Calculated properties

r2SCAN+rVV10 gives Pm-3m YMg(100) on a P63/mmc InGaO3(0001) substrate a shortest interatomic distance across the interface of 1.95 angstrom and an interface dipole (ID) of -1.15 eV.